DFT results

According to DFT-r2SCAN, an O_i center in Ni2Si (Pnma) (most favorable position, O surrounded by 2 Si and 4 Ni atoms) has a closest O-Si contact of 1.75 Å, a closest O-Ni contact of 2.05 Å and a separation of the oxygen atom from the closest ideal O-neighboring silicon lattice site of 1.60 Å.